the wet-chemical oxidation of the germanium–tin bond in GeF3–SnH3 (GeSn cluster model) by aqueous peracetic acid (3 extra explicit H2O, [etchant] = 1 M, multistep oxidation pathway) was studied in ωB97M-V/C-PCM//B3LYP-D4 (remark: this method missed its lab check; the change with temperature is unreliable), where its log10 of the Eyring rate constant per bond (s⁻¹) at 80 °C and 1 M etchant equals 1.4.